Computed values

r²SCAN+rVV10 gives MgCp2 adsorbed on α-cristobalite SiO2(101) with 4.9 F per nm² (coverage 0.61 per nm², intact) a shortest nonbonded H···Si distance between adsorbate H and surface Si of 2.96 angstrom and a largest adsorption-induced change in Mg-C bond length of 0.025 angstrom.
HSE06-D3(BJ)//r²SCAN+rVV10 with a ωB97M-V cluster correction predicts that the reaction Ga(CH3)2* + H* → GaCH3* + CH4(g) (elimination from an adsorbed fragment; the group's CH3 leaves with the other site's H, and its Ga atom bonds to that site) at neighbouring atoms of two dimers in one row (Si-Ga(CH3)2 and Si-H) on Si(001) 2x1 (rest of the surface covered with H) (2.36 nm² cell) (remark: not checked against measurements) has an energy barrier of 2.21 eV and a reverse activation energy relative to the adsorbed products of 1.77 eV.
HSE06 gives interstitial H near the interface of SiO2 on Si(111) (0.8 Å into the amorphous SiO2 from interface 2, bonded to 1 O at charge +1, bonded to 1 Si at charge -1) (remark: one site in one model; a metastable level; its rebonding leaves an atom further out short of a bond; this method missed its lab check; includes rebonding) an energy level above the valence band of silicon for a vertical change of charge state from 0 to +1 of 0.02 eV, a lattice relaxation energy following the vertical 0 → +1 transition of 0.72 eV and a ΔQ = (Σ m_i ΔR_i²)^½ between charge states +1 and 0 of 7.5 amu^½ Å.
r²SCAN+rVV10 on rev-vdW-DF2 geometries predicts that an ordered monolayer of the carboxylic acid C7H6O2 (R-COOH → RCOO* + ½ H2, R = phenyl) on Pd(111) (clean surface) (remark: not checked against measurements; r2SCAN+rVV10's magnetism here may be an artefact; a small difference, which magnifies errors; at one density or more, without spin, though the layer may be magnetic) has a differential reaction energy per molecule from 4.36 to 5.09 molecules/nm² (negative = favorable) of -1.2 eV.
DD-PBE0 on HSE06 geometries gives a Sc substitutional on Si in 4H-carborundum (4H polytype, charge 0, spin 1/2, on the quasi-cubic site of Si, about Cs symmetry, nucleus: Sc with 4 C at 2.10 to 2.16 Å, part of the defect, 2.16 Å from the atom with the most spin) (remark: not checked against measurements) a C_Q(⁴⁵Sc) of -13.5 MHz.
HSE06 predicts that a Ta substitutional in diamond-cubic germanium in Fd-3m, no. 227 (at the measured lattice, charge -1, spin 1, about Td symmetry, nucleus: Ta with 4 Ge at 2.52 Å, part of the defect and with the most spin) (remark: transition-metal guests' couplings missed their lab check; the orbital term is left out, and may be large; the isotropic part lacks core polarization; in a test radical the isotropic part was over 25% off the all-electron value) has an anisotropic hf constant b(¹⁸¹Ta) (defined by A∥ = a + 2b) of 0.00 MHz.
r²SCAN predicts that the Mg-H pair (Mg_{Ga}–H_{i}) in zinc-blende gallium monophosphide in F-43m, no. 216 (charge 0, Cs symmetry, local vibrational mode: the 2nd highest of 6, a bend or wag of H across its bond to P) (remark: the cell may be too small; less sure, as it changed much with one k-point) has a harm. freq. of 609 cm^-1, a harmonic frequency with the defect's H replaced by D of 474 cm^-1 and a harmonic vibrational wavenumber after ²⁴Mg → ²⁶Mg substitution of the defect Mg atom of 608 cm^-1.
r²SCAN+rVV10 gives an F atom (in F5Mo; bonded to Mo; F-Mo 1.88 Å; one of 4 alike) of reacted MoF6 (split into F5Mo (on O) and F (on Hf)) on aminated (001) surface of monoclinic HfO2 with 3.8 bridging NH2 and 3.8 bridging OH groups per nm² (coverage 0.95 per nm²) (remark: the surface is metastable, as it has a lower form; other products may be lower) a z − z(top heavy atom of the adsorbate-free surface) of 1.8 angstrom.
r²SCAN molecular dynamics predicts that the recoil ejection of AlF from the surface of fluorinated α-Al2O3(0001), with 15.3 bridging F per nm², then modified (O replaced by 2 F: 2.9 per nm²) (kick along the outward normal to the group AlF as a whole, which has 5 Al-F bonds to the surface and whose Al lies 1.35 Å below the highest atom, 1.37 nm² cell at 0 K, one trajectory after a recoil of 6.767 eV) (remark: may be off, as the trajectory didn't conserve energy well) has a ΔPE at 164.28 fs of 4.26 eV and a ΔPE at 221.28 fs of 4.68 eV.
HISS predicts that a Si vacancy with added 3 H near the interface of Si3N4 on Si(001) (3.8 Å into the Si from interface 1) (remark: one site in one model; the same calculation in HSE06 missed its lab check) has a trap energy E_T − E_V for the +1/0 transition, referenced to the Si valence band of 0.52 eV and a trap energy E_T − E_V for the 0/-1 transition, referenced to the Si valence band of 1.18 eV.
r²SCAN with half a core hole predicts that an O atom (neighbours Ga at 1.80 Å (which has 4 O), Ga at 1.85 Å (4 O), In at 2.39 Å (6 O)) in non-crystalline In-Ga oxide of metal composition In:Ga = 1:2 (defect-free, quenched sample 6, 1 eV broadening, energy scale calibrated to ZnO's measured peak) (remark: such values missed their lab check; a learned potential made the glass) has a X-ray absorption onset E_onset at the O K edge (0.25 Mb criterion) of 532.50 eV, an O K-edge XAS centroid (528–548 eV) of 538.72 eV, an E_peak (O K-edge XAS, peak 1 of 4) of 534.7 eV, an energy of the 2nd of 4 peaks in the O K-edge XANES of 538.2 eV, an energy of the 3rd of 4 absorption maxima at the oxygen K edge of 541.5 eV and a photon energy of the 4th of 4 absorption maxima at the oxygen K edge of 545.0 eV.
r²SCAN gives a normal As–As bond in the vicinity of the In0.5Ga0.5As(001)/Al2O3 interface (In0.5Ga0.5As with As termination) (1.2 Å into the In0.5Ga0.5As from interface 2, the lower As-terminated (001) face of In0.5Ga0.5As against Al2O3, total charge 0, reaction: among the atoms of As-As + HF, a step that breaks As-H, As-As and Al-F and forms As-As, As-H, Al-O, Al-F, O-Al and Al-F) (remark: one path at one site in one model; a more direct path may be much lower; only H's modes are counted, with one too many at the saddle; not checked against measurements) a change in forward barrier height due to zero-point energy, for hydrogen of 0.066 eV, a zero-point energy correction to the forward activation energy, with deuterium of 0.046 eV, a ZPE correction to the reverse activation energy (H) of 0.061 eV, a zero-point energy correction to the reverse barrier for deuterium of 0.043 eV, a change in reaction energy due to zero-point energy, for hydrogen of 0.005 eV and a reaction-energy shift from zero-point motion for ²H of 0.003 eV.
binary-encounter-Bethe (BEB) theory on G0W0 levels//ωB97X-D3(BJ) gives gaseous BMe2(dmp) (name: (3-dimethylaminopropyl)dimethylborane) (remark: not checked against measurements) a total electron-impact ionization cross section at 70 eV of 26.1 Å², a total electron-impact ionization cross section at 100 eV of 25.2 Å², a total electron-impact ionization cross section at 200 eV of 19.7 Å², a total electron-impact ionization cross section at 500 eV of 11.4 Å² and a total electron-impact ionization cross section at 1000 eV of 6.90 Å².
HSE06 ΔSCF on r²SCAN+rVV10 geometries predicts that a surface O atom (bonded to 4 La; 0.9 Å below the adsorbate-free surface's top heavy atom; one of 3 alike) beside reacted hexafluorobutadiene (split into 3 × F (on La) and C4F3 (on La and O)) on adsorbate-free hexagonal La2O3(0001) (coverage 0.83 per nm²) (remark: its lab check passed, but had no case like this; the substrate's O line converged slowly; other products may be lower; a little less sure, as it converged slowly) has an oxygen 1s core-electron binding energy shift (ΔCEBE) from the same level in the substrate of 0.11 eV.
HSE06 gives the Ge-Zr pair (Ge_{Al}–Zr_{Al}) in w-aluminium nitride (charge -1, spin 1/2, about Cs symmetry, nucleus: Al with 4 N at 1.85 to 1.90 Å, 3.34 Å from the atom with the most spin, mean of 2 alike) (remark: the isotropic part lacks core polarization) a smallest-magnitude principal value of the ²⁷Al hyperfine tensor of 20.5 MHz, an intermediate-magnitude principal value of the ²⁷Al hyperfine tensor of 20.9 MHz and a principal ²⁷Al hyperfine coupling of largest magnitude of 24.8 MHz.
optB86b-vdW on r²SCAN geometries predicts that interstitial Os in MoN (molybdenum mononitride) in Pnma, no. 62 (remark: not checked against measurements; the perfect host can distort, which makes this less sure) has a heat of solution of Os from bulk osmium of 7.94 eV.